{"compound": "InGa4Al3As8", "space_group": "R3m", "method": "DFT (LDA)", "remark": "doubtful: it includes the strain energy of another functional's geometry", "formation enthalpy [eV per atom]": -0.34}
{"compound": "monoclinic Be2Sn2P3Sb", "space_group": "No. 5", "method": "DFT-PBEsol", "formation enthalpy [eV per atom]": -0.14}
{"compound": "tetragonal Zr2Ge", "space_group": "No. 140", "method": "optB86b-vdW", "formation enthalpy [eV per atom]": -0.77}
{"compound": "rhombohedral Bi4S3SeTe2", "space_group": "No. 160", "method": "rVV10", "formation enthalpy [eV per atom]": -0.36}
{"compound": "triclinic CdB2ZrS3O3", "space_group": "No. 1", "method": "DFT-PBEsol", "formation enthalpy [eV per atom]": -1.62}
{"compound": "cubic Sn4BN3", "space_group": "No. 221", "method": "mBEEF", "formation enthalpy [eV per atom]": 0.63}
{"compound": "cubic HfAl7", "space_group": "No. 225", "method": "PET-OMat-S (machine-learned potential)", "formation enthalpy [eV per atom]": -0.17}
{"compound": "orthorhombic calcium fluoride", "space_group": "No. 62", "method": "DFT-HSE06", "remark": "doubtful: it includes the strain energy of another functional's geometry", "formation enthalpy [eV per atom]": -4.03, "experiment": "CaF2 (Fm-3m): formation enthalpy -290.3 kcal/mol, or -4.196 eV/atom"}
{"compound": "rhombohedral Cd3MgS3Se", "space_group": "No. 160", "method": "DFT-r2SCAN", "formation enthalpy [eV per atom]": -1.01}
{"compound": "orthorhombic BaNi2Si", "space_group": "No. 59", "method": "optB88-vdW", "formation enthalpy [eV per atom]": -0.49}
{"compound": "Hf2CuC", "space_group": "P63/mmc", "method": "DFT-PBEsol", "formation enthalpy [eV per atom]": -0.45}
{"compound": "orthorhombic HfGa5", "space_group": "No. 65", "method": "DFT (LDA)", "remark": "doubtful: it includes the strain energy of another functional's geometry", "formation enthalpy [eV per atom]": -0.20}